Computed values

- CoGeHf (P-62c): PBEsol D(E) averaged from about 0.4 eV below to about 0.4 eV above EF 0.450 states/eV per atom
- Sc4Sb2PS (P2/m), neutral Sb vacancy (site 1 of 2), 32-atom cell: r2SCAN+SOC D(E) averaged from about 0.4 eV below to about 0.4 eV above EF 0.408 states/eV per atom
- HfPd6Al (P4/mmm), Ta substituting for Hf, 1 in 4: PBEsol D(E) averaged from about 0.4 eV below to about 0.4 eV above EF 0.426 states/eV per atom
- Au₂GaMn (Fm-3m), neutral Ga vacancy defect, 32-atom host supercell: r2SCAN D(E) averaged from about 0.4 eV below to about 0.4 eV above EF 0.350 states/eV per atom, spin polarization near EF -15.86 %, total spin magnetic moment of the cell 34.56 μB, maximum site-projected spin moment 4.360 μB
- Ag3Cu4 (R3): LDA D(E) averaged from about 0.4 eV below to about 0.4 eV above EF 0.287 states/eV per atom
- Hf4Ti2SiGe3 (Cm): PBEsol D(E) averaged from about 0.4 eV below to about 0.4 eV above EF 0.659 states/eV per atom, mixing enthalpy with respect to C2/m Hf₂TiSi₂ and C2/m Hf₂TiGe₂ -11.28 meV atom⁻¹
- Ta4AuC2P (P-6m2), neutral Au vacancy, 32-atom cell: r2SCAN D(E) averaged from about 0.4 eV below to about 0.4 eV above EF 0.379 states/eV per atom
- GeTe₂Y₃ (P-3m1), neutral Te on the Ge site, 24-atom host supercell: LDA D(E) averaged from about 0.4 eV below to about 0.4 eV above EF 0.421 states/eV per atom
- hexagonal diplatinum silicide, Ge atom occupying a Si lattice site (site 1 of 2), doped with 11.1% germanium: HSE06 D(E) averaged from about 0.4 eV below to about 0.4 eV above EF 0.139 states/eV per atom
- Ti4CoCu3 (I4mm), neutral Ti vacancy (site 2 of 3), 32-atom cell: HSE12s D(E) averaged from about 0.4 eV below to about 0.4 eV above EF 0.549 states/eV per atom
- AgSe₄Y₅ (C2/m): PBEsol D(E) averaged from about 0.4 eV below to about 0.4 eV above EF 0.491 states/eV per atom
- B11 TiAu (P4/nmm), Mo substituting for Au, 1 in 16: TM D(E) averaged from about 0.4 eV below to about 0.4 eV above EF 0.683 states/eV per atom
- Mn4AlGe (Pmc21), Zn substituting for Al, 1 in 4: PBEsol (remark: doubtful: it relaxed to a cell whose proportions differ from the given one's by over 8%) D(E) averaged from about 0.4 eV below to about 0.4 eV above EF 0.953 states/eV per atom, spin polarization near EF 19.32 %, total spin magnetic moment of the cell 28.3 μB, maximum site-projected spin moment 2.008 μB
- W2Ti3V3Si8 (Pmm2), Mn substituting for W (next to 6 Si, 2 Ti and 4 W), 1 in 4: r2SCAN D(E) averaged from about 0.4 eV below to about 0.4 eV above EF 0.584 states/eV per atom
- Al₄NbNi₂Ru₃ (Amm2): vdW-DF-cx D(E) averaged from about 0.4 eV below to about 0.4 eV above EF 0.483 states/eV per atom
- Ca₂CuP₃Pt₇ (I-4m2), neutral H interstitial, 26-atom host supercell: SOGGA D(E) averaged from about 0.4 eV below to about 0.4 eV above EF 0.446 states/eV per atom
- Nb₂RhV (P4₂/mmc): r2SCAN+SOC D(E) averaged from about 0.4 eV below to about 0.4 eV above EF 0.936 states/eV per atom
- Ga₂Mn₂Se₅, Si atom occupying a Ga lattice site in a sheet, doped with 12.5% silicon: LDA (remark: not the ground state) D(E) averaged from about 0.4 eV below to about 0.4 eV above EF 0.355 states/eV per atom, spin polarization near EF -17.50 %, total spin magnetic moment of the cell 37.79 μB, maximum site-projected spin moment 4.108 μB
- Cu₂GaGeLa (P4/nmm): LDA D(E) averaged from about 0.4 eV below to about 0.4 eV above EF 0.447 states/eV per atom
- ordered W₀.₇₅Mo₀.₂₅ (C2/m), Ta atom occupying a Mo lattice site, site fraction 1/8: r2SCAN D(E) averaged from about 0.4 eV below to about 0.4 eV above EF 0.451 states/eV per atom
- N₂WZn (P6₃mc), Bi atom occupying a W lattice site, site fraction 1/8: PBEsol D(E) averaged from about 0.4 eV below to about 0.4 eV above EF 0.155 states/eV per atom
- FePt₃ (P6₃/mmc), neutral Fe vacancy defect, 24-atom host supercell: r2SCAN D(E) averaged from about 0.4 eV below to about 0.4 eV above EF 0.779 states/eV per atom, spin polarization near EF -2.18 %, total spin magnetic moment of the cell 24.05 μB, maximum site-projected spin moment 3.526 μB
- BaLaTi2O5 (P4/mmm), neutral Ti-on-La antisite, 36-atom cell: HSE06 D(E) averaged from about 0.4 eV below to about 0.4 eV above EF 0.251 states/eV per atom
- Ca₅InSi₂ (Fmmm), neutral Ca vacancy defect (7-fold site), 32-atom host supercell: MGGAC (remark: doubtful: the average over energy may be far from the value at the Fermi level itself, and can even change the other way) D(E) averaged from about 0.4 eV below to about 0.4 eV above EF 0.606 states/eV per atom
- AlCuIrTi (F-43m), Pt atom occupying an Ir lattice site, site fraction 1/8: PBEsol D(E) averaged from about 0.4 eV below to about 0.4 eV above EF 0.624 states/eV per atom
- Mo₂Se₈TiW (Cm), S atom occupying a Se lattice site (site 4 of 8), site fraction 1/16: r2SCAN+D3(BJ) D(E) averaged from about 0.4 eV below to about 0.4 eV above EF 0.325 states/eV per atom
- RhTi₃W₂ (P4/mmm): SG4 D(E) averaged from about 0.4 eV below to about 0.4 eV above EF 0.957 states/eV per atom
- A15 IrTi₃ (Pm-3n), Hf atom occupying a Ti lattice site, site fraction 1/24: HSE06 (remark: doubtful: the cells may differ in a second way, such as a distortion that only some of them made, so their differences needn't come from the stated change) D(E) averaged from about 0.4 eV below to about 0.4 eV above EF 0.821 states/eV per atom
- WInO4 (P21/c), S substituting for O (2-fold site), 1 in 16: vdW-DF D(E) averaged from about 0.4 eV below to about 0.4 eV above EF 0.342 states/eV per atom
- Ru3CoAl4 (P4/mmm), Ga substituting for Co, 1 in 4: rVV10 D(E) averaged from about 0.4 eV below to about 0.4 eV above EF 0.648 states/eV per atom
- GaGeNi₂O₆ (R3), Al atom occupying a Ga lattice site, site fraction 1/4: HSE06 (remark: doubtful: the cells may be in different spin or electronic states, so their differences needn't come from the stated change) D(E) averaged from about 0.4 eV below to about 0.4 eV above EF 0.083 states/eV per atom, maximum site-projected spin moment 1.616 μB
- AgSc₂Zr₂ (I4/mmm), neutral Ag vacancy defect, 25-atom host supercell: HSE06 D(E) averaged from about 0.4 eV below to about 0.4 eV above EF 1.071 states/eV per atom